Computed values

CoSnH3 (Cmcm), +3% uniaxial strain along [001], other dimensions held
functional: PBE+D3(BJ)
mean NN distance: 1.480 Å
minimum first-shell distance around Co: 1.592 Å
d_max from Co to its first coordination shell: 1.626 Å

Bi3 Se1 Te2 (P3m1), (0001)-plane biaxial strain: +1%, cell clamped out of plane
functional: PBE+D3(BJ)
mean NN distance: 3.049 Å
minimum first-shell distance around Se: 2.923 Å
d_max from Se to its first coordination shell: 2.940 Å

Cs1 O1 (Immm), (100)-plane biaxial strain: +2%, cell clamped out of plane
functional: DFT-PBEsol
mean NN distance: 2.211 Å
minimum first-shell distance around Cs: 2.927 Å
d_max from Cs to its first coordination shell: 3.167 Å

Ni1 O2 Zn1 (R-3m), lattice fixed to that of CdNiO2
functional: DFT-PBEsol
mean NN distance: 2.203 Å
mean distance d_avg of the 6 nearest atoms from the Zn site: 2.233 Å

Ag5CuGe2 (Pmm2), on the lattice of Ag5CuSn2
functional: DFT-PBEsol
mean NN distance: 2.839 Å
mean distance d_avg of the 12 nearest atoms from the Ge site: 2.912 Å

MnTiO3-II, (0001)-plane biaxial strain: -2.25%, cell clamped out of plane
functional: DFT-PBEsol
mean NN distance: 1.905 Å
minimum first-shell distance around Mn: 2.004 Å
d_max from Mn to its first coordination shell: 2.150 Å

Ba3 N8 O6 P6 (P-3), +4.5% shear deformation between [1-100] and [11-20]
functional: DFT-PBEsol
mean NN distance: 1.726 Å
minimum first-shell distance around P: 1.536 Å
d_max from P to its first coordination shell: 1.745 Å

CsCl-type NiAl, lattice fixed to that of NiMn
functional: DFT-PBEsol
mean NN distance: 2.485 Å
mean distance d_avg of the 8 nearest atoms from the Al site: 2.485 Å

Cl1 P1 Zn2, 2D form
functional: DFT-PBEsol
mean NN distance: 2.325 Å
geometric thickness (center to center of the outermost atoms): 3.476 Å
lattice parameter a: 3.920 Å
mean distance d_avg of the 3 nearest atoms from the Cl site: 2.533 Å

Bi2 O2 Se1 (I4/mmm), +4.5% [001] uniaxial strain, lateral dimensions fixed
functional: DFT-PBEsol
mean NN distance: 2.528 Å
minimum first-shell distance around Se: 3.323 Å
d_max from Se to its first coordination shell: 3.874 Å

Al2 O6 Sr1 Ti1 (P-3m1), lattice fixed to that of SrAl2HfO6
functional: DFT-PBE
mean NN distance: 1.944 Å
mean distance d_avg of the 8 nearest atoms from the Ti site: 2.150 Å

Al2 C1 S1 (R-3m), +1% [1-100] uniaxial strain, lateral dimensions fixed
functional: DFT-PBE
mean NN distance: 2.223 Å
minimum first-shell distance around Al: 2.122 Å
d_max from Al to its first coordination shell: 2.139 Å

Ag2 Nb1 O6 Ta1 (R3), lattice fixed to that of Na2TaNbO6
functional: DFT-PBEsol
mean NN distance: 2.024 Å
mean distance d_avg of the 6 nearest atoms from the Ag site: 2.558 Å

In1 Ni2 Sn1 (Fm-3m), (001)-plane biaxial strain: +2%, cell clamped out of plane
functional: DFT-PBE
mean NN distance: 2.778 Å
minimum first-shell distance around In: 2.778 Å
d_max from In to its first coordination shell: 2.778 Å

Al2 In1 Sb3 (P3m1), +1% [0001] uniaxial strain, lateral dimensions fixed
functional: DFT-PBEsol
mean NN distance: 2.702 Å
minimum first-shell distance around Sb: 2.674 Å
d_max from Sb to its first coordination shell: 2.831 Å

Li1 P1 Sr1 (P-62m), lattice fixed to that of LiBaP
functional: DFT-PBEsol
mean NN distance: 2.985 Å
mean distance d_avg of the 15 nearest atoms from the Sr site: 3.519 Å

Pt1 Se4 Sn1 (P-3m1), (0001)-plane biaxial strain: -1.5%, cell clamped out of plane
functional: rVV10
mean NN distance: 2.660 Å
minimum first-shell distance around Pt: 2.568 Å
d_max from Pt to its first coordination shell: 2.568 Å

As2 Pb1 Sn1, 2D form
functional: DFT-PBEsol
mean NN distance: 2.648 Å
geometric thickness (center to center of the outermost atoms): 5.164 Å
lattice parameter a: 4.115 Å
mean distance d_avg of the 4 nearest atoms from the Sn site: 2.639 Å

LaYScAlO6 (R3), +2.4% biaxial strain in the (10-10) plane, other dimensions held
functional: DFT-r2SCAN
mean NN distance: 2.037 Å
minimum first-shell distance around O: 1.922 Å
d_max from O to its first coordination shell: 2.320 Å

Cl6 Cs4 Zn1 (Im-3m), +3% [001] uniaxial strain, lateral dimensions fixed
functional: DFT-PBEsol
mean NN distance: 2.826 Å
minimum first-shell distance around Cs: 3.390 Å
d_max from Cs to its first coordination shell: 3.442 Å

Al1 Cd1 In1 O4 (R3m), (0001)-plane biaxial strain: +1.5%, cell clamped out of plane
functional: DFT-PBEsol
mean NN distance: 2.013 Å
minimum first-shell distance around In: 2.195 Å
d_max from In to its first coordination shell: 2.234 Å

Ge1 O3 Zr1 (Pm-3m), lattice fixed to that of SnZrO3
functional: DFT-PBEsol
mean NN distance: 2.231 Å
mean distance d_avg of the 12 nearest atoms from the Ge site: 2.914 Å

tetragonal SrRuO3 (I4/mcm), (001)-plane biaxial strain: -3%, cell clamped out of plane
functional: DFT-r2SCAN
mean NN distance: 2.060 Å
minimum first-shell distance around Sr: 2.495 Å
d_max from Sr to its first coordination shell: 3.041 Å

Ge1 Te1, 2D form, biaxially strained in plane by -3%
functional: DFT-PBEsol
mean NN distance: 2.709 Å
geometric thickness (center to center of the outermost atoms): 3.142 Å
minimum first-shell distance around Ge: 2.709 Å
d_max from Ge to its first coordination shell: 2.921 Å

Hf1 Si4 Ti3 (Pmmm), +4.5% shear deformation between [001] and [100]
functional: DFT-PBEsol
mean NN distance: 2.569 Å
minimum first-shell distance around Si: 2.535 Å
d_max from Si to its first coordination shell: 2.895 Å

Ga5P2AsSb2 (Cm), -4.5% uniaxial strain along [001], other dimensions held
functional: DFT-PBEsol
mean NN distance: 2.390 Å
minimum first-shell distance around Ga: 2.311 Å
d_max from Ga to its first coordination shell: 2.609 Å

O4 Ti1 Zr1 (F-43m)
functional: DFT-PBEsol
remark: doubtful
mean NN distance: 1.832 Å

CdPtSe2 (P-3m1), on the lattice of MnPtSe2
functional: DFT-PBE
mean NN distance: 2.621 Å
mean distance d_avg of the 8 nearest atoms from the Cd site: 2.782 Å

Nb1 Se1 Te1 (P-6m2), +0.75% shear deformation between [11-20] and [0001]
functional: PBE+D3(BJ)
mean NN distance: 2.693 Å
minimum first-shell distance around Nb: 2.607 Å
d_max from Nb to its first coordination shell: 2.781 Å

Ba2 Hf1 O6 Zr1 (P4/mmm), lattice fixed to that of Ba2ZrTiO6
functional: DFT-PBEsol
mean NN distance: 2.205 Å
mean distance d_avg of the 6 nearest atoms from the Hf site: 2.038 Å

Au1 In3 Sn1 (Cm), -3% [010] uniaxial strain, lateral dimensions fixed
functional: DFT-PBE
mean NN distance: 2.951 Å
minimum first-shell distance around In: 2.822 Å
d_max from In to its first coordination shell: 3.223 Å

Co5 Pd3 Si8 (Cm), +3% [100] uniaxial strain, lateral dimensions fixed
functional: DFT-PBE
mean NN distance: 2.324 Å
minimum first-shell distance around Si: 2.261 Å
d_max from Si to its first coordination shell: 2.717 Å